First-principles data

rhombohedral CuAgF6 (space group R-3, No. 148), Au_Cu center, site fraction 1/4 by PBEsol → net spin magnetisation per cell 2 Bohr magnetons, highest spin moment of any atom 0.656 Bohr magnetons
Ca2ZnSn (space group P4/mmm) by PBEsol → density of states within about 0.4 eV of the Fermi energy 0.425 states/eV per atom
tetragonal AgAu4Mn (space group P4/mmm, No. 123) by PBEsol (remark: not the ground state) → mean atomic volume 16.6 Å3/atom
triclinic Pb6MgS7 (space group P-1, No. 2), Li_i^× center, vs. pure elements, 28 atoms/cell by PBEsol → defect formation enthalpy ΔHf -0.22 eV
Nb2Te3Se3 (space group Pm) by rev-vdW-DF2 → ΔEf -0.48 eV per atom
monoclinic Cu6As2PS7 (space group Cc, No. 9), middle impurity pair by r2SCAN → density of states within about 0.4 eV of the Fermi energy 0.326 states/eV per atom, energy of the pair relative to the two isolated defects -0.004 eV
cubic NbCrBa2O6 (space group Fm-3m, No. 225) by WC (remark: not the ground state) → highest spin moment of any atom 2.474 Bohr magnetons
orthorhombic Rh2IrW (space group Amm2, No. 38), Rh_W^× center (site 1 of 2), vs. pure elements, 32 atoms/cell by HSE06 (remark: doubtful: it includes the strain energy of another functional's geometry) → defect formation enthalpy ΔHf 1.88 eV
trigonal Pt2LaSrAs2 (space group P-3m1, No. 164) by HSE06 → density of states within about 0.2 eV of the Fermi energy 0.176 states/eV per atom
B5N3As2 (space group Cm) by GFN1-xTB (tight binding) → incompressibility 249 GPa
trigonal Al3In3P4As2 (space group P3m1, No. 156), N_P center (site 4 of 4), site fraction 1/12 by DD-RSH-CAM → calculated widest band gap in the vicinity of the Fermi level 0.979 eV, calculated E_gap (HOMO-LUMO) 0.979 eV
monoclinic Ga2Pt7Ba3(100) surface (space group C2/m, No. 12), 9.2 Å thin film by PBEsol → density of states within about 0.2 eV of the Fermi energy 0.483 states/eV per atom
orthorhombic Ni2TiHf2(001) surface (space group Immm, No. 71), 8.4 Å thin film by LDA → density of states within about 0.2 eV of the Fermi energy 1.426 states/eV per atom
orthorhombic Sn2InNi8(001) surface (space group Immm, No. 71), 16.4 Å thin film by PBEsol → density of states within about 0.2 eV of the Fermi energy 0.957 states/eV per atom
tetragonal SnPb4Se2Te3(100) surface (space group I4mm, No. 107), 4.4 Å thin film by WC → CBM depth below vacuum 3.40 eV
orthorhombic Cu2SrO3 (space group Pmmn, No. 59), H_O center (6-fold site), site fraction 1/24 by HSE03 → density of states within about 0.4 eV of the Fermi energy 0.268 states/eV per atom
Ag7Al3 (space group P1), neutral Al vacancy (site 3 of 3), 30-atom cell by r2SCAN → density of states within about 0.4 eV of the Fermi energy 0.277 states/eV per atom
tetragonal InPt3(100) surface (space group I4/mmm, No. 139), 8.1 Å thin film by r2SCAN → vacuum work function 5.06 eV
tetragonal AlAg2Pd2 (space group I4/mmm, No. 139) by PBEsol → mean atomic volume 15.1 Å3/atom
trigonal Sn2PdZr6 (space group P31m, No. 157), In_Sn center, site fraction 1/6 by r2SCAN → substitutional energy 0.71 eV
WMo2Cr (space group P4/mmm), (110) surface, 6.5 Å film by HSE06 → vacuum work function 4.78 eV
Cd4ZnHgTe6 (space group P1) by HSE06 → mean atomic volume 34.2 Å3/atom
triclinic Ag4Ni5CoRh2 (space group P1, No. 1) by HSE12s → density of states within about 0.4 eV of the Fermi energy 0.279 states/eV per atom, spin polarisation near the Fermi level -15.13 %
tetragonal Au6MgGe (space group P4/mmm, No. 123) by HSE06 → density of states within about 0.4 eV of the Fermi energy 0.290 states/eV per atom